- 180° ferroelectric domain wall parallel to (100) in the polar orthorhombic (Pca2_1) phase of ZrO2, no reversal of the tetragonal pattern, no shift of the polar layers, a strained +1.5% and b strained 0% in the plane normal to the polar axis: LDA on r2SCAN+rVV10 geometries (remark: not checked against measurements) EDW 224.4 mJ/m², coherent domain-wall motion barrier per step, with O kept in its cation tetrahedron 89.5 mJ/m²
- 180° ferroelectric domain wall parallel to (010) in the polar orthorhombic (Pca2_1) phase of Hf0.5Zr0.5O2, with the tetragonal pattern reversed and the polar layers in register, which is locally Pbca, cations ordered in planes that alternate along a: LDA on r2SCAN+rVV10 geometries (remark: not checked against measurements) EDW -32.9 mJ/m², coherent domain-wall motion barrier per step, with O kept in its cation tetrahedron 526.7 mJ/m²
- 180° ferroelectric domain wall parallel to (010) in the polar orthorhombic (Pca2_1) phase of HfO2, with the tetragonal pattern reversed and the polar layers in register, which is locally Pbca, strained across the polar axis by 0% along a and -3% along b: LDA on r2SCAN+rVV10 geometries (remark: not checked against measurements) EDW -79.9 mJ/m², Eb for moving the whole wall by one step via oxygen crossing the cation plane 197.1 mJ/m²